{"compound": "FeAsO4", "space_group": "I41md", "method": "PBEsol+SOC", "net moment [μB/atom]": 0.17}
{"compound": "MnCu4In", "space_group": "F-43m", "method": "PBEsol+SOC", "net moment [μB/atom]": 0.67}